DFT results

1. α-SrTa₂O₆, Br substituting for O (Br_O) (site 2 of 4), site fraction 1/24: MGGAC total spin moment per cell 0.921 μB, largest local magnetic moment (spin contribution) 0.260 μB
2. B₄PAs₂Sb in #25, neutral P vacancy defect (Vac_P), 32 atoms/cell: GGA-PBEsol (remark: doubtful) total spin moment per cell 0.452 μB, largest local magnetic moment (spin contribution) 0.074 μB
3. orthorhombic perovskite CaTiO₃, P substituting for O (P_O) (5-fold site), site fraction 1/24: r²SCAN total spin moment per cell 1 μB, largest local magnetic moment (spin contribution) 0.430 μB
4. TlGaF₆ in #148, Zn substituting for Ga (Zn_Ga), site fraction 1/4: LDA total spin moment per cell 0.996 μB, largest local magnetic moment (spin contribution) 0.215 μB
5. ScIn2Al2N5 in Cm, neutral Al vacancy (site 2 of 2), 30-atom cell: LDA (remark: doubtful) total spin moment per cell 0.000 μB, largest local magnetic moment (spin contribution) 0.000 μB
6. RbAlPH in #186, Si substituting for P (Si_P), site fraction 1/18: r²SCAN total spin moment per cell 1 μB, largest local magnetic moment (spin contribution) 0.337 μB
7. KBr₃ in #166, Te substituting for Br (Te_Br) (2-fold site), site fraction 1/24: HSE total spin moment per cell 1 μB, largest local magnetic moment (spin contribution) 0.523 μB
8. GdZnAsO in #129, neutral As-on-Gd antisite defect (As_Gd), 32 atoms/cell: GGA-PBEsol total spin moment per cell 49 μB, largest local magnetic moment (spin contribution) 6.839 μB
9. ScVF₆ in #225, neutral Sc vacancy defect (Va_Sc), 32 atoms/cell: r²SCAN total spin moment per cell 5 μB, largest local magnetic moment (spin contribution) 1.654 μB
10. ZnO in #160, neutral Zn vacancy defect (Vac_Zn) (site 3 of 3), 24 atoms/cell: GGA-PBEsol (remark: doubtful: the moment doesn't fit the electron count, so bands are partly filled on this k-mesh) total spin moment per cell 1.773 μB, largest local magnetic moment (spin contribution) 0.310 μB
11. V5S8 in C2/m, Cu substituting for S (site 2 of 3), 1 in 16: r2SCAN+rVV10 total spin moment per cell 19 μB, largest local magnetic moment (spin contribution) 1.992 μB
12. H₂P₂ZrO₆, F substituting for O (F_O) in a sheet, site fraction 1/18: GGA-PBEsol total spin moment per cell 0.998 μB, largest local magnetic moment (spin contribution) 0.190 μB
13. Ag2HgSnS4 in Pmn21, Bi substituting for Sn, 1 in 4: r²SCAN total spin moment per cell 0.997 μB, largest local magnetic moment (spin contribution) 0.169 μB
14. rock-salt ScN in Fm-3m, Ru substituting for Sc, 1 in 16: r²SCAN total spin moment per cell 1 μB, largest local magnetic moment (spin contribution) 0.634 μB
15. rock-salt SrO, Rb substituting for Sr (Rb_Sr), site fraction 1/16: r²SCAN total spin moment per cell 0.999 μB, largest local magnetic moment (spin contribution) 0.133 μB
16. Sr2IrPdO6 in P-1, neutral Li interstitial, 30-atom cell: HISS total spin moment per cell 8 μB, largest local magnetic moment (spin contribution) 1.443 μB
17. FrCu₃S₂ in #164, Mg substituting for Cu (Mg_Cu), site fraction 1/18: GGA-PBEsol (remark: doubtful: the moment doesn't fit the electron count, so bands are partly filled on this k-mesh) total spin moment per cell 0.778 μB, largest local magnetic moment (spin contribution) 0.049 μB
18. BeZnTe2 in P-4m2, neutral H interstitial, 32-atom cell: r²SCAN total spin moment per cell 1 μB, largest local magnetic moment (spin contribution) 0.152 μB
19. WFePd₆ in #123, Mn substituting for Fe (Mn_Fe), site fraction 1/4: HSE total spin moment per cell 18.14 μB, largest local magnetic moment (spin contribution) 4.534 μB
20. chalcopyrite MgSiAs₂, vanadium substituting for Mg, site fraction 1/10: GGA-PBEsol total spin moment per cell 3 μB, largest local magnetic moment (spin contribution) 2.263 μB
21. MnNiZn6 in P4/mmm, Cu substituting for Ni, 1 in 4: r2SCAN+rVV10 (remark: doubtful) total spin moment per cell 13.51 μB
22. SrZrGe₂O₇ in #5, Cl substituting for O (Cl_O) (site 3 of 4), site fraction 1/21: optB88-vdW total spin moment per cell 1 μB, largest local magnetic moment (spin contribution) 0.372 μB
23. NaNb₃O₈ in #59, Cl substituting for O (Cl_O) (site 4 of 5), site fraction 1/32: LDA (remark: doubtful) total spin moment per cell 0.321 μB, largest local magnetic moment (spin contribution) 0.071 μB
24. MgAl₂O₄ spinel in #227, Y substituting for Mg (Y_Mg), site fraction 1/8: revM11 (remark: doubtful) total spin moment per cell 0.000 μB, largest local magnetic moment (spin contribution) 0.000 μB